Computed values

Crystal; Functional; Remark; Migration barrier of the pair of substitutional Pd and a vacancy on Ir sites [eV]
diffusive transport of palladium in the bulk of iridium; RPBE; the same calculation in r2SCAN missed its lab check; 2.44